First-principles data

r²SCAN predicts that Al2In6GaScN10 (space group C2) has a formation energy referenced to the Imm2 phases of ScIn3AlN5 and GaIn3AlN5 of 2.290 meV/atom.